Calculated properties

According to r²SCAN, Ti₅Ru₄Ag (P4/mmm) has a states at the Fermi level of 0.51 per eV per atom.

According to r²SCAN, MgIn₆Sn₅ (Cmmm) has a states at the Fermi level of 0.45 per eV per atom.

At the r²SCAN level, V₁₅Ru (Pm3̄m) shows a states at the Fermi level of 1.41 per eV per atom.

At the r²SCAN level, Pd3AuGa (P-1) shows a states at the Fermi level of 0.39 per eV per atom.